DFT results

## Y7Ni3 [P63mc, No. 186]
DFT (r2SCAN) results
net spin moment: 0.25 μ_B/atom

## Li2PbMnBr6 [R3, No. 146]
r2SCAN+U+rVV10 results
E_hull: 38 meV/atom
D_calc: 4.71 g/cc
ΔHf (incl. SOC): -1.320 eV atom⁻¹

## MgPd7Se2 [I4/mmm, No. 139]
DFT (r2SCAN) results
enthalpy of formation: -0.32 eV atom⁻¹

## C33H24N4 [P1]
r2SCAN+rVV10 results
⟨q_Bader⟩(C): 0.11 e
⟨q_Bader⟩(H): 0.06 e
⟨q_Bader⟩(N): -1.28 e